DFT results

Task: estimate the r2SCAN result for ZrTi$_2$CuCd$_2$ (space group I4/mmm) (remark: without LO-TO splitting).
Answer: ω$_{max}$(Γ) 214 1/cm

Q: What does PBEsol give for NaLuPoTe (space group R$\bar{3}$m) (2 + 2 superlattice)?
A: The hole effective mass (harmonic mean over directions) is 0.227 m_e, the modulus of rigidity (Hill average) is 19.31 GPa, the Hill-averaged Young's modulus is 48.05 GPa, the elastic stiffness c11 is 66.78 GPa, the elastic stiffness c12 is 17.74 GPa and the elastic stiffness c13 is 18.53 GPa.

Q: What does PBEsol give for Zr$_2$TiNi (space group P4/mmm)?
A: The lowest Γ-point phonon frequency excluding acoustic modes (imaginary reported as negative) is 113.4 1/cm.

Task: estimate the r²SCAN-L result for ordered CGe$_{0.5}$Si$_{2.5}$ (space group P3m1).
Answer: electronic DOS in a window of about ±0.2 eV centered on the Fermi energy 0.118 states/eV per atom

Q: What does PBEsol give for Sr$_3$Ca$_2$Bi$_2$O$_2$ (space group P$\bar{4}$m2)?
A: The enthalpy of formation is -1.76 eV per atom.

Task: estimate the r2SCAN result for monoclinic NiP2 (space group C2/c) (-1.5% biaxial strain in the (010) plane).
Answer: energy difference ΔE with respect to the unstrained lattice 6.103 meV/atom and average in-plane normal stress (+ tensile, − compressive) -4.389 GPa

Task: estimate the HISS+SOC result for Ti2HgCl4 (space group C2/m) (at 0.5 GPa).
Answer: calculated VBM–CBM gap 0.50 eV

Task: estimate the optPBE-vdW result for InSnO$_3$ (space group P$\bar{3}$1m).
Answer: enthalpy of formation -1.54 eV per atom

Task: estimate the PBEsol result for HfAlC$_2$ (space group P4/mmm) (+1.2% uniaxial strain along [001]).
Answer: electronic DOS in a window of about ±0.2 eV centered on the Fermi energy 0.595 states/eV per atom, avg. Fermi velocity v$_F$ 4.423 10⁵ m/s, energy difference ΔE with respect to the unstrained lattice 1.334 meV/atom and σ$_{uniaxial}$ (tensile > 0) 3.514 GPa

Q: What does LDA give for ZrTi$_2$Se$_6$ (space group P$\bar{3}$m1) (-3.6% uniaxial strain along [1-100])?
A: The mean atomic volume is 20.8 Å³/atom.

Q: What does r2SCAN give for Sc$_6$TaVO$_2$ (space group Fm$\bar{3}$m)?
A: The lowest Γ-point phonon frequency excluding acoustic modes (imaginary reported as negative) is -38.31 1/cm.

Task: estimate the HSE06 result for CoSi2 (space group Cmce).
Answer: calculated VBM–CBM gap 0.00 eV